Relaxed structures from a DFT study of Fe on In's site near the interface of amorphous HfO2 on amorphous In3GaZn2O8

They can include metastable forms and reference structures, such as a clean host or a free molecule. Learned potentials proposed many of the starting structures, and made any amorphous part.

A periodic cell (FeGa10Hf40In29O160Zn20, charge -1, net moment 2 μB), relaxed in r2SCAN:
260
Lattice="11 0 0 0 11 0 0 0 26.6804" pbc="T T T"
In 1.727 9.252 0.248
O 4.316 5.748 0.328
O 5.055 0.051 0.521
O 3.49 8.283 0.731
Ga 0.752 4.024 0.754
O 10.435 5.337 0.877
Fe 9.762 1.756 0.956
Zn 4.939 1.903 1.11
O 0.466 7.712 1.083
O 6.992 5.332 1.413
Zn 6.92 7.408 1.426
O 7.415 9.693 1.459
O 8.871 7.361 1.6
In 9.592 9.445 1.765
O 0.495 2.591 1.931
O 0.696 10.155 1.898
Zn 7.297 0.602 1.957
In 1.795 0.948 2.039
O 1.901 5.03 1.963
In 4.892 9.546 1.97
In 3.647 6.532 2.106
In 8.861 5.231 2.347
O 9.289 0.49 2.393
O 3.488 2.165 2.443
Zn 5.89 4.154 2.42
Ga 0.732 6.439 2.413
O 6.368 2.313 2.475
O 5.387 7.625 2.758
O 9.109 3.234 2.906
O 3.11 10.41 2.944
Zn 2.979 3.827 3.287
O 2.11 7.316 3.321
O 4.569 5.038 3.458
O 5.798 10.777 3.494
O 10.488 5.941 3.658
In 1.529 9.232 3.707
Zn 4.232 0.865 3.822
Zn 7.678 2.412 3.944
O 10.238 9.12 3.877
In 10.948 3.402 3.997
O 0.706 1.272 4.242
O 7.873 5.655 4.254
In 9.929 0.171 4.452
In 9.21 7.405 4.636
In 5.763 6.594 4.663
O 1.824 3.948 4.803
O 8.006 0.708 4.941
O 7.258 8.122 4.888
In 6.624 9.99 5.261
O 3.485 1.368 5.479
O 7.038 3.105 5.684
O 9.803 3.7 5.701
O 3.829 6.919 5.682
O 1.832 9.292 5.764
Ga 8.085 4.657 5.855
In 1.526 1.185 6.216
In 2.594 5.275 6.21
O 4.729 9.727 6.305
O 6.291 5.513 6.364
O 10.641 0.069 6.492
O 9.883 7.931 6.537
Ga 3.349 8.479 6.523
Ga 4.246 0.427 6.88
In 7.622 1.438 6.948
Zn 5.481 3.602 6.856
Zn 0.278 9.195 6.946
O 7.426 10.366 7.185
O 5.553 1.582 7.412
O 3.801 4.23 7.495
O 8.769 5.321 7.485
O 1.011 5.549 7.483
In 10.568 4.001 7.685
O 2.721 0.318 7.886
O 0.84 2.268 7.924
Ga 9.129 7.064 7.93
O 9.06 2.326 8.1
Zn 6.374 6.06 8.171
O 2.859 8.1 8.271
In 10.31 0.59 8.548
O 6.317 4.08 8.808
O 7.524 7.573 8.752
O 0.485 9.765 8.84
Zn 1.466 6.744 8.967
In 7.01 9.693 9.078
Zn 2.128 1.943 9.343
O 10.398 7.029 9.28
Zn 5.398 1.317 9.409
In 4.299 4.469 9.541
In 2.63 9.811 9.499
O 4.947 10.384 9.595
O 7.262 1.188 9.714
O 9.044 10.03 9.721
In 8.002 3.355 9.751
O 10.04 4.243 9.806
O 5.268 6.432 9.819
O 3.974 2.451 9.888
O 2.642 5.653 10.234
Ga 10.503 8.803 10.241
O 10.425 1.2 10.514
O 2.306 0.457 10.732
O 1.331 8.024 10.694
Ga 9.795 5.912 10.777
In 7.005 7.073 10.99
In 3.757 7.206 11.088
In 8.524 0.557 11.246
O 1.644 2.964 11.191
O 7.998 5.263 11.166
O 6.636 9.102 11.161
O 9.159 7.664 11.333
In 10.597 3.031 11.591
O 3.534 9.158 11.611
Ga 5.139 10.134 11.562
Zn 0.759 0.386 11.841
O 8.486 2.69 11.767
In 3.553 1.924 11.93
O 4.047 4.075 12.098
In 2.024 4.793 12.106
O 10.804 9.692 12.069
O 5.423 0.892 12.237
O 10.864 5.246 12.178
O 5.388 6.768 12.535
In 1.351 8.353 12.777
Zn 8.047 4.217 12.899
O 8.073 10.698 13.046
In 9.134 8.796 13.103
O 10.812 1.504 13.152
O 2.575 6.59 13.192
Ga 4.98 5.107 13.261
O 2.602 0.993 13.566
O 5.21 9.854 13.681
O 6.395 4.1 13.797
O 10.716 7.511 13.875
O 1.22 3.926 13.959
Zn 5.869 8.045 13.983
O 7.723 7.698 14.07
Hf 6.359 0.422 14.222
Zn 3.381 10.37 14.335
O 9.201 4.593 14.408
Hf 10.977 5.595 14.38
Zn 9.775 0.708 14.677
Hf 1.177 2.029 14.691
O 2.244 8.772 14.671
O 4.312 5.297 15
O 5.196 1.929 15.093
Hf 3.135 6.992 15.347
O 8.076 0.436 15.401
O 0.48 10.935 15.377
Zn 8.286 6.708 15.566
O 10.424 2.416 15.664
O 4.899 7.974 15.672
Hf 5.813 3.895 15.773
O 1.487 5.912 15.835
O 2.458 2.374 16.226
O 5.855 10.766 16.185
O 10.001 5.954 16.256
O 3.116 10.722 16.288
O 7.48 2.804 16.376
Hf 9.256 3.862 16.428
O 6.943 5.452 16.38
Hf 1.366 9.735 16.671
Hf 4.343 1.205 16.857
O 7.643 7.94 17.044
Hf 5.814 8.933 17.204
Hf 7.79 0.917 17.327
O 4.654 3.402 17.346
O 2.507 7.829 17.281
O 10.805 8.288 17.372
O 0.142 4.106 17.586
Hf 0.654 6.418 17.666
O 9.482 10.684 17.657
Hf 2.025 3.313 17.914
O 9.239 2.078 18.249
O 8.628 4.647 18.209
O 5.948 1.276 18.327
Hf 9.044 8.806 18.331
Hf 7.083 6.019 18.35
O 5.312 7.389 18.431
O 4.495 9.9 18.524
O 7.227 10.023 18.52
O 1.292 10.669 18.468
O 3.363 1.874 18.68
O 2.193 5.18 18.714
O 0.895 2.133 19.119
Hf 10.488 0.56 19.232
O 5.973 4.82 19.337
Hf 10.053 3.67 19.435
Hf 3.606 8.142 19.377
Hf 5.244 3 19.463
O 10.683 5.861 19.499
O 8.357 7.184 19.489
O 1.489 7.706 19.731
O 10.016 9.484 19.984
Hf 5.899 10.695 20.04
Hf 2.502 0.673 20.103
O 6.829 2.452 20.525
Hf 1.533 5.765 20.646
O 4.521 1.033 20.733
O 9.829 1.935 20.706
O 8.705 4.484 20.722
O 3.628 6.57 20.657
O 2.719 9.701 20.729
O 5.083 9.034 20.916
O 0.637 0.172 21.001
O 0.487 3.987 21.036
O 4.274 3.686 21.145
Hf 9.302 6.318 21.146
Hf 0.702 9.064 21.185
O 7.345 10.642 21.37
O 2.295 1.917 21.726
O 0.109 6.956 21.878
Hf 7.513 3.465 22.037
Hf 0.306 2.132 22.108
O 8.037 7.574 22.091
Hf 4.398 5.488 22.232
O 6.411 5.177 22.401
O 2.263 5.619 22.538
Hf 3.896 9.13 22.599
Hf 8.206 9.496 22.65
Hf 4.155 2.144 22.671
O 1.955 8.551 22.815
O 10.219 9.364 22.754
O 4.19 0.029 23.119
O 8.869 5.311 23.081
O 6.199 2.33 23.261
O 8.937 2.561 23.286
O 4.769 7.361 23.27
O 4.039 4.047 23.642
O 0.589 0.654 23.704
O 0.444 3.234 23.83
Hf 7.281 6.551 23.818
Hf 1.342 6.848 23.83
O 7.263 8.618 24.245
O 8.617 10.867 24.236
O 3.209 1.83 24.569
Hf 9.734 4.165 24.585
Hf 7.558 1.669 24.704
Hf 10.514 10.199 24.672
O 6.137 0.17 24.922
O 10.94 5.871 24.909
O 3.735 9.198 24.862
O 5.76 5.809 25.006
O 2.801 6.292 25.05
O 0.594 8.462 25.222
Hf 4.128 0.121 25.277
Hf 1.142 1.829 25.299
O 7.973 3.529 25.416
O 8.42 6.255 25.485
Hf 3.786 4.314 25.608
Hf 4.491 7.381 25.599
Hf 7.308 9.87 26.047
O 10.889 0.434 26.173
O 10.533 2.982 26.206
O 9.293 9.104 26.197
O 2.105 3.49 26.288
Zn 6.716 4.657 26.313
O 5.226 3.179 26.396
Hf 10.042 7.088 26.367
O 2.399 0.318 26.533
O 7.993 0.921 26.62
O 6.048 8.293 26.556

A periodic cell (FeGa10Hf40In29O160Zn20, charge +1, net moment 4 μB), relaxed in r2SCAN:
260
Lattice="11 0 0 0 11 0 0 0 26.6804" pbc="T T T"
In 1.751 9.109 0.195
O 4.171 5.659 0.351
O 4.905 0.067 0.596
Fe 9.737 1.469 0.679
Ga 0.53 3.826 0.811
O 10.331 5.23 0.839
O 3.524 8.22 0.758
O 0.583 7.462 0.98
Zn 4.949 1.902 1.179
O 0.354 2.055 1.417
O 6.956 5.269 1.409
Zn 6.915 7.31 1.373
O 7.441 9.754 1.397
O 8.869 7.335 1.557
In 9.58 9.374 1.758
In 4.911 9.484 1.938
O 0.708 9.956 1.863
In 1.834 0.777 2.07
In 3.74 6.498 2.146
Zn 7.253 0.497 2.246
O 9.325 0.506 2.223
O 1.388 4.487 2.395
In 8.819 5.246 2.377
Ga 0.704 6.273 2.379
O 3.458 2.075 2.493
O 6.456 2.3 2.49
Zn 5.873 4.111 2.475
O 5.451 7.578 2.765
O 9.282 3.286 2.931
O 3.108 10.266 2.988
O 2.113 7.091 3.274
Zn 3.018 3.646 3.533
O 4.51 4.961 3.476
O 5.817 10.703 3.493
O 10.442 6.03 3.689
In 1.524 9.033 3.687
Zn 4.221 0.731 3.847
Zn 7.816 2.516 3.949
O 10.208 9.178 3.862
O 0.748 1.453 4.097
In 0.028 3.663 4.084
O 7.843 5.664 4.263
In 10.057 0.26 4.429
In 5.798 6.598 4.711
In 9.213 7.46 4.707
O 8.088 0.714 4.823
O 7.261 8.137 4.909
O 1.901 3.787 5.116
In 6.662 10.008 5.308
O 3.564 1.428 5.448
O 7.098 3.123 5.672
O 9.832 3.804 5.743
O 3.876 6.938 5.674
O 1.834 9.13 5.709
Ga 8.092 4.705 5.902
In 1.597 1.547 6.153
In 2.672 5.327 6.347
O 4.736 9.785 6.279
O 10.807 0.221 6.424
O 6.299 5.504 6.403
Ga 3.391 8.503 6.529
O 9.893 8.065 6.56
Ga 4.254 0.479 6.895
In 7.682 1.473 6.92
Zn 5.526 3.605 6.927
Zn 0.346 9.306 6.933
O 7.51 10.415 7.165
O 5.607 1.599 7.398
O 8.788 5.435 7.488
O 1.026 5.669 7.495
O 3.848 4.236 7.586
In 10.59 4.118 7.732
O 2.709 0.42 7.845
O 0.88 2.407 7.949
Ga 9.148 7.18 7.953
O 9.101 2.375 8.081
Zn 6.43 6.088 8.212
O 2.914 8.16 8.277
In 10.411 0.681 8.521
O 7.528 7.655 8.747
O 6.365 4.103 8.828
O 0.528 9.835 8.819
Zn 1.488 6.829 9.008
In 7.056 9.776 9.089
O 10.412 7.093 9.295
Zn 5.447 1.366 9.416
Zn 2.175 2.021 9.352
In 2.672 9.892 9.477
In 4.358 4.508 9.633
O 4.971 10.435 9.566
O 7.309 1.189 9.701
O 9.099 10.081 9.705
In 8.043 3.376 9.762
O 10.055 4.303 9.817
O 5.311 6.466 9.839
O 4.025 2.483 9.908
O 2.672 5.719 10.246
Ga 10.534 8.869 10.244
O 10.473 1.262 10.497
O 2.335 0.518 10.72
O 1.346 8.092 10.692
Ga 9.804 5.972 10.793
In 7.034 7.138 11.015
In 3.792 7.271 11.084
In 8.59 0.589 11.242
O 1.682 3.022 11.199
O 8.013 5.314 11.171
O 6.659 9.168 11.159
O 9.171 7.721 11.345
In 10.632 3.082 11.598
O 3.554 9.219 11.596
Ga 5.159 10.187 11.551
Zn 0.796 0.428 11.837
O 8.519 2.725 11.76
In 3.577 1.965 11.944
O 4.083 4.133 12.075
In 2.05 4.852 12.114
O 10.824 9.745 12.076
O 5.447 0.934 12.236
O 10.884 5.295 12.181
O 5.407 6.823 12.544
In 1.361 8.393 12.782
Zn 8.055 4.252 12.886
O 8.104 10.749 13.044
O 10.822 1.536 13.14
In 9.154 8.842 13.12
O 2.594 6.642 13.203
Ga 5.01 5.157 13.255
O 2.605 1.017 13.562
O 5.216 9.893 13.685
O 6.405 4.122 13.79
O 10.73 7.55 13.882
O 1.228 3.963 13.956
Zn 5.883 8.092 13.997
O 7.735 7.74 14.074
Hf 6.372 0.449 14.215
Zn 3.386 10.398 14.339
O 9.2 4.634 14.4
Hf 10.979 5.63 14.377
Zn 9.772 0.734 14.658
Hf 1.175 2.062 14.676
O 2.243 8.801 14.694
O 4.319 5.319 14.989
O 5.19 1.945 15.081
Hf 3.147 7.011 15.344
O 8.083 0.435 15.404
O 0.48 10.968 15.379
O 10.416 2.442 15.644
Zn 8.279 6.723 15.557
O 4.9 8.001 15.678
Hf 5.808 3.907 15.755
O 1.492 5.941 15.839
O 2.458 2.382 16.22
O 5.862 10.788 16.196
O 9.998 5.974 16.26
O 3.12 10.73 16.305
O 7.472 2.809 16.364
Hf 9.24 3.879 16.404
O 6.944 5.458 16.374
Hf 1.359 9.755 16.652
Hf 4.338 1.225 16.841
O 7.628 7.948 17.047
Hf 5.81 8.953 17.214
Hf 7.775 0.918 17.318
O 4.653 3.417 17.344
O 2.527 7.835 17.313
O 10.81 8.298 17.365
O 0.13 4.107 17.577
Hf 0.642 6.427 17.651
O 9.475 10.682 17.651
Hf 2.004 3.308 17.904
O 9.23 2.07 18.244
O 8.616 4.644 18.198
O 5.92 1.281 18.321
Hf 7.065 6.016 18.342
Hf 9.039 8.808 18.312
O 5.302 7.386 18.432
O 7.223 10.036 18.536
O 1.288 10.665 18.481
O 4.494 9.891 18.564
O 3.349 1.885 18.686
O 2.183 5.168 18.719
O 0.877 2.133 19.123
Hf 10.473 0.552 19.226
Hf 3.578 8.13 19.33
Hf 5.213 3.003 19.433
Hf 10.038 3.656 19.407
O 5.974 4.815 19.368
O 10.672 5.844 19.494
O 8.349 7.18 19.476
O 1.46 7.692 19.722
O 10.006 9.47 19.981
Hf 2.484 0.663 20.092
Hf 5.899 10.723 20.051
O 6.799 2.401 20.487
Hf 1.514 5.745 20.622
O 9.806 1.924 20.697
O 8.677 4.475 20.692
O 3.605 6.581 20.658
O 2.716 9.683 20.73
O 4.484 1.022 20.759
O 0.622 0.163 21.012
O 5.116 9.076 20.986
O 4.255 3.666 21.146
O 0.449 3.972 21.056
Hf 9.29 6.307 21.106
Hf 0.701 9.047 21.152
O 7.357 10.676 21.39
O 2.264 1.901 21.749
O 0.095 6.939 21.874
Hf 7.481 3.446 21.959
Hf 0.271 2.131 22.097
O 7.994 7.534 22.08
Hf 4.364 5.47 22.205
O 6.373 5.134 22.417
O 2.246 5.567 22.518
Hf 3.892 9.13 22.602
Hf 8.16 9.451 22.613
Hf 4.103 2.137 22.666
O 10.175 9.325 22.73
O 1.939 8.539 22.818
O 8.841 5.285 23.031
O 4.175 0.036 23.193
O 6.175 2.265 23.209
O 8.911 2.529 23.215
O 4.73 7.331 23.286
O 4.026 4.027 23.649
O 0.581 0.605 23.747
Hf 7.242 6.495 23.796
Hf 1.321 6.808 23.776
O 0.387 3.183 23.871
O 7.207 8.57 24.235
O 8.582 10.794 24.25
Hf 9.651 4.177 24.528
Hf 7.54 1.664 24.575
Hf 10.511 10.108 24.595
O 3.154 1.869 24.654
O 10.927 5.819 24.865
O 3.741 9.18 24.907
O 2.775 6.258 25.03
O 6.158 0.202 25.084
O 5.748 5.811 25.062
O 0.575 8.402 25.195
Hf 4.09 0.12 25.322
Hf 1.1 1.788 25.33
O 7.841 3.525 25.284
O 8.429 6.18 25.436
Hf 3.653 4.237 25.602
Hf 4.45 7.323 25.585
Hf 7.317 9.764 25.984
O 10.28 2.86 26.14
O 10.772 0.346 26.174
O 9.299 9.03 26.171
O 1.917 3.535 26.308
Zn 6.619 4.561 26.319
Hf 10.047 7.015 26.323
O 5.12 3.16 26.439
O 2.297 0.201 26.471
O 8.18 1.052 26.608
O 6.039 8.268 26.578

A periodic cell (FeGa10Hf40In29O160Zn20, net moment 3 μB), relaxed in r2SCAN:
260
Lattice="11 0 0 0 11 0 0 0 26.6804" pbc="T T T"
In 1.743 9.12 0.184
O 4.157 5.675 0.353
O 4.979 0.069 0.575
Fe 9.69 1.497 0.748
Ga 0.503 3.802 0.789
O 10.295 5.206 0.817
O 3.528 8.243 0.758
O 0.631 7.413 0.949
Zn 4.923 1.905 1.17
O 6.948 5.314 1.411
Zn 6.937 7.375 1.384
O 7.394 9.688 1.423
O 0.279 2.088 1.516
O 8.9 7.346 1.571
In 9.561 9.409 1.77
In 4.908 9.505 1.945
O 0.693 9.944 1.85
In 1.8 0.787 2.016
In 3.735 6.525 2.146
Zn 7.23 0.507 2.166
O 9.253 0.46 2.326
Zn 5.854 4.13 2.433
O 1.375 4.49 2.378
In 8.81 5.244 2.375
Ga 0.711 6.27 2.383
O 3.429 2.079 2.474
O 6.416 2.313 2.492
O 5.444 7.596 2.774
O 9.222 3.29 2.974
O 3.089 10.286 2.971
O 2.109 7.104 3.287
Zn 2.991 3.669 3.49
O 4.498 4.972 3.462
O 5.805 10.734 3.492
O 10.439 6.024 3.681
In 1.514 9.05 3.686
Zn 4.195 0.754 3.828
O 10.233 9.169 3.886
Zn 7.756 2.481 3.957
O 0.728 1.449 4.125
In 0.01 3.632 4.059
O 7.846 5.682 4.273
In 10.02 0.264 4.419
In 5.802 6.608 4.705
In 9.215 7.462 4.694
O 8.062 0.725 4.896
O 7.264 8.154 4.908
O 1.891 3.79 5.095
In 6.653 10.024 5.3
O 3.549 1.423 5.449
O 7.09 3.132 5.696
O 9.842 3.823 5.747
O 3.875 6.934 5.678
O 1.834 9.134 5.715
Ga 8.099 4.705 5.896
In 1.579 1.541 6.143
In 2.664 5.319 6.323
O 4.729 9.781 6.283
O 10.783 0.211 6.43
O 6.297 5.517 6.401
Ga 3.386 8.498 6.529
O 9.888 8.046 6.563
Ga 4.242 0.476 6.886
In 7.668 1.467 6.945
Zn 5.522 3.611 6.915
Zn 0.328 9.304 6.92
O 7.479 10.404 7.185
O 5.589 1.598 7.403
O 8.774 5.421 7.507
O 1.034 5.662 7.498
O 3.843 4.238 7.576
In 10.591 4.115 7.729
O 2.705 0.417 7.853
O 0.877 2.401 7.947
Ga 9.144 7.166 7.955
O 9.098 2.375 8.091
Zn 6.429 6.084 8.209
O 2.921 8.154 8.284
In 10.408 0.677 8.517
O 6.358 4.101 8.831
O 7.53 7.644 8.762
O 0.521 9.826 8.818
Zn 1.491 6.826 9.001
In 7.046 9.762 9.097
Zn 2.177 2.009 9.342
O 10.412 7.087 9.297
Zn 5.437 1.357 9.412
In 2.666 9.888 9.473
In 4.351 4.505 9.621
O 4.962 10.428 9.583
O 7.301 1.195 9.704
O 9.091 10.075 9.712
In 8.042 3.379 9.761
O 10.059 4.3 9.82
O 5.309 6.463 9.84
O 4.02 2.482 9.908
O 2.671 5.713 10.247
Ga 10.532 8.864 10.24
O 10.472 1.255 10.496
O 2.334 0.511 10.722
O 1.348 8.088 10.689
Ga 9.807 5.968 10.794
In 7.034 7.129 11.015
In 3.791 7.269 11.08
In 8.585 0.588 11.239
O 1.68 3.017 11.197
O 8.015 5.308 11.174
O 6.651 9.158 11.166
O 9.171 7.716 11.347
In 10.632 3.076 11.596
O 3.548 9.211 11.615
Ga 5.153 10.182 11.559
Zn 0.793 0.425 11.836
O 8.519 2.722 11.76
In 3.575 1.963 11.942
O 4.081 4.127 12.079
In 2.05 4.847 12.113
O 10.826 9.739 12.074
O 5.444 0.931 12.24
O 10.886 5.292 12.182
O 5.405 6.817 12.544
In 1.368 8.392 12.779
Zn 8.059 4.247 12.89
O 8.104 10.745 13.04
O 10.826 1.534 13.14
In 9.157 8.839 13.119
O 2.591 6.634 13.204
Ga 5.008 5.152 13.258
O 2.609 1.016 13.561
O 5.223 9.89 13.687
O 6.407 4.12 13.789
O 10.734 7.549 13.881
O 1.23 3.958 13.956
Zn 5.886 8.087 13.994
O 7.739 7.734 14.07
Hf 6.375 0.45 14.217
Zn 3.391 10.398 14.338
O 9.207 4.627 14.4
Hf 10.985 5.628 14.379
Zn 9.78 0.729 14.661
Hf 1.181 2.058 14.681
O 2.252 8.799 14.686
O 4.32 5.316 14.992
O 5.194 1.945 15.083
Hf 3.147 7.011 15.345
O 8.088 0.436 15.4
O 0.487 10.961 15.373
O 10.423 2.436 15.646
Zn 8.285 6.722 15.558
O 4.905 7.998 15.674
Hf 5.813 3.906 15.76
O 1.494 5.936 15.836
O 2.463 2.386 16.221
O 5.869 10.789 16.195
O 10.002 5.972 16.257
O 3.126 10.734 16.297
O 7.479 2.808 16.36
Hf 9.25 3.876 16.408
O 6.946 5.46 16.371
Hf 1.37 9.75 16.654
Hf 4.347 1.225 16.849
O 7.634 7.948 17.041
Hf 5.812 8.951 17.211
Hf 7.782 0.918 17.318
O 4.662 3.413 17.343
O 2.524 7.839 17.297
O 10.812 8.299 17.361
O 0.137 4.109 17.576
O 9.478 10.683 17.646
Hf 0.651 6.429 17.657
Hf 2.014 3.312 17.908
O 9.236 2.075 18.236
O 8.62 4.646 18.195
O 5.936 1.282 18.327
Hf 7.073 6.02 18.342
Hf 9.044 8.807 18.312
O 5.309 7.391 18.431
O 4.495 9.897 18.548
O 7.227 10.031 18.528
O 1.297 10.667 18.468
O 3.361 1.886 18.685
O 2.191 5.176 18.711
O 0.888 2.13 19.113
Hf 10.484 0.554 19.22
Hf 5.23 3.005 19.45
Hf 10.042 3.66 19.413
O 5.973 4.821 19.353
Hf 3.593 8.135 19.354
O 10.674 5.852 19.489
O 8.353 7.183 19.477
O 1.472 7.696 19.718
O 10.014 9.477 19.97
Hf 5.899 10.709 20.047
Hf 2.498 0.664 20.092
O 6.813 2.428 20.506
Hf 1.519 5.749 20.624
O 9.818 1.924 20.69
O 8.683 4.473 20.695
O 3.614 6.576 20.661
O 2.717 9.687 20.729
O 4.502 1.021 20.753
O 0.633 0.163 20.994
O 0.467 3.975 21.03
O 5.097 9.054 20.956
Hf 9.29 6.304 21.119
O 4.267 3.67 21.153
Hf 0.7 9.052 21.158
O 7.351 10.658 21.379
O 2.283 1.903 21.735
O 0.098 6.934 21.869
Hf 7.492 3.458 22
Hf 0.291 2.126 22.09
O 8.002 7.538 22.08
Hf 4.366 5.471 22.225
O 6.374 5.145 22.422
O 2.245 5.572 22.517
Hf 3.889 9.123 22.603
Hf 8.181 9.458 22.618
Hf 4.125 2.135 22.678
O 10.192 9.329 22.715
O 1.944 8.532 22.81
O 8.836 5.279 23.04
O 4.169 0.027 23.173
O 6.185 2.281 23.234
O 8.917 2.53 23.239
O 4.743 7.339 23.285
O 0.582 0.615 23.695
O 4.02 4.027 23.656
O 0.419 3.204 23.828
Hf 7.249 6.512 23.807
Hf 1.317 6.809 23.786
O 7.237 8.586 24.234
O 8.598 10.808 24.234
Hf 9.679 4.157 24.547
Hf 7.558 1.655 24.625
O 3.187 1.857 24.643
Hf 10.513 10.13 24.614
O 10.925 5.82 24.866
O 3.726 9.175 24.896
O 6.15 0.183 25.021
O 2.777 6.253 25.021
O 5.746 5.812 25.058
O 0.572 8.402 25.188
Hf 4.105 0.113 25.314
Hf 1.091 1.78 25.296
O 7.871 3.52 25.327
O 8.424 6.201 25.443
Hf 3.65 4.24 25.614
Hf 4.453 7.329 25.593
Hf 7.322 9.798 26.003
O 10.853 0.338 26.137
O 10.345 2.831 26.083
O 9.298 9.042 26.186
O 1.937 3.502 26.331
Zn 6.643 4.589 26.319
Hf 10.046 7.021 26.337
O 2.351 0.217 26.509
O 5.13 3.188 26.458
O 6.042 8.265 26.546
O 8.125 0.953 26.617
